DFT results

CsAuSe3 in C2/c / DFT-LDA / calculated Eg (direct) 1.380 eV